First-principles data

* SnGe3O8 (Immm): HSE06 calculated band gap Eg 3.3 eV
* NaBi2Sb3O11 (Pn-3): HSE06 calculated band gap Eg 4.2 eV
* ThPbSb (P4/nmm): r2SCAN+rVV10 calculated band gap Eg 0.0 eV
* LiUN2 (I4_1/amd): HSE06 calculated band gap Eg 2.2 eV
* Ba2InTaO6 (Fm-3m): DD-r2SCANH with spin-orbit coupling calculated band gap Eg 6.8 eV
* Sr5Ga6O14 (P2_1/c): HSE06 calculated band gap Eg 4.8 eV
* C10H8B2F2 (P-1): r2SCAN+D4 calculated band gap Eg 1.5 eV
* CaCoRhO4 (Pnma): HSE06 calculated band gap Eg 2.7 eV
* Mg4SnAs2Se3 (I-4m2): HSE06 calculated band gap Eg 1.6 eV
* Be2GeO4 (I-42d): PBE0 calculated band gap Eg 6.8 eV
* BaMn2OTe2 (Imm2): HSE06 calculated band gap Eg 2.6 eV
* LiGaO2 (I-42d): r2SCAN calculated band gap Eg 4.0 eV [observed: LiGaO2 (orthorhombic, Pna21): band gap = 5.6 eV]
* ScSb(BO3)2 (R-3): G0W0 with spin-orbit coupling calculated band gap Eg 5.1 eV
* La2Be2SiO7 (P-42_1m): HSE06 calculated band gap Eg 6.6 eV
* Cs2Tl2PdSn2Te9 (Fmmm): r2SCAN+rVV10 calculated band gap Eg 0.3 eV
* ZnBeTe2 (I-42d): DD-r2SCANH with spin-orbit coupling calculated band gap Eg 2.8 eV
* InAs3Te6 (Cm): HSEsol calculated band gap Eg 0.5 eV
* LiSb3O8 (P2_1/c): r2SCAN calculated band gap Eg 1.9 eV
* Cu2SiTe3 (Cc): HSE06 calculated band gap Eg 0.9 eV
* MgAl4Te7 (P1): HSEsol calculated band gap Eg 2.3 eV
* Lu2Be2CoGaO8 (P2_1/c): HSE06 calculated band gap Eg 4.4 eV
* Ba4ZrTi2SnO12 (R-3m): HSE06 calculated band gap Eg 4.3 eV
* Na2Sn2S3 (I213): HSE06 calculated band gap Eg 1.5 eV
* Mg3Te2Br2 (P-3m1): HSE06 calculated band gap Eg 0.0 eV